Computed values

TaMo2Se6 in No. 8 by OFR2 (remark: doubtful: it includes the strain energy of another functional's geometry) => enthalpy of formation -0.78 eV/atom
ZrIrPb in P-62m by GGA-PBEsol => enthalpy of formation -0.40 eV/atom
Rb2Al2Se3S in Pm by GGA-PBEsol => enthalpy of formation -1.15 eV/atom
BaMg2LaCu in No. 123 by AM05 => enthalpy of formation 0.09 eV/atom
Lu6Te2S in No. 12 by PET-MAD-S 1.6 (machine-learned potential) => enthalpy of formation -0.97 eV/atom
lithium aluminum disulfide in No. 166 by HSE => enthalpy of formation -1.19 eV/atom
Na2GaI3 in No. 15 by DFT-LDA (remark: doubtful: it includes the strain energy of another functional's geometry) => enthalpy of formation -1.18 eV/atom
Fe2Co3Al in No. 12 by HSE => enthalpy of formation -0.36 eV/atom